First-principles data

[r2SCAN meta-GGA] monoclinic double perovskite Sr2InNbO6: energy spacing of the two uppermost valence bands = 0.00 eV
[r2SCAN+rVV10] monoclinic RbRe3Br10 [No. 12]: energy spacing of the two uppermost valence bands = 0.06 eV
[r2SCAN meta-GGA] cubic Rb2NaAlH6 [No. 225]: energy spacing of the two uppermost valence bands = 1.02 eV
[r2SCAN+U] rhombohedral NiP2O7 [No. 148]: energy spacing of the two uppermost valence bands = 0.00 eV